Calculated properties

LDA run on titanium molybdenum nitride (TiMoN2) (#194), W-for-Mo substitution, 1 out of 8 (remark: doubtful: it includes the strain energy of another functional's geometry) finished: substitution energy = 0.1 eV